First-principles data

CCCHCHO adsorbed on Cu(111) by r2SCAN+rVV10//rev-vdW-DF2 (remark: the same calculation in rev-vdW-DF2 missed its lab check) -> formation energy (against CH4(g), H2O(g) and H2(g)) 6.87 eV
bare W(110) against amorphous Si3N4 having 4.3 NH2 and 4.3 NH sites per nm², initial uptake of HfCl4 after the inhibitor pyrrole (100 Pa; a full layer wherever it stays), precursor gas at 10 Pa by transition-state theory on optB88-vdW//r2SCAN+rVV10 (no better than guessing on published processes) (remark: r2SCAN+rVV10 missed its lab check on sticking probabilities; first steps on ideal surfaces, not a film's selectivity; one patch of a glass that a learned potential made; the slab has a lower form; this approach missed its lab check on selectivity; uptake on Si3N4 is rough; uptake on W(110) may be too low) -> log10 of the uptake rate on W(110) over that on Si3N4 (150 °C) -14.1, log10 of the uptake rate on W(110) over that on Si3N4 (250 °C) -12.5, log10 of the uptake rate on W(110) over that on Si3N4 (350 °C) -11.3
α-aluminum(III) oxide, C_Al–C_Al complex, minimum-energy configuration at every charge state by DD-r2SCAN (remark: not checked against measurements) -> relaxation volume (charge +3, Fermi level at the valence band top) 4.6 Å³, relaxation volume (charge +3, Fermi level at the conduction band bottom) 28.8 Å³
AlMe2Cl adsorbed on GaAs(100)-(2×2), ending in As dimers with one H each, molecular adsorbate, areal density 0.78 nm⁻² by RPBE-D3//r2SCAN+rVV10 (remark: not checked against measurements; counts from the monomer, though the vapour can be largely dimers) -> adsorption energy (negative if bound) -1.03 eV